When the N–Sn complex (N_O–Sn_Si) in quartz (silica) (P3_221) (lowest-energy configuration for each charge state) is calculated with DFT-r2SCAN (remark: not checked against measurements), the defect relaxation volume for q = 0 is 16.5 Å3.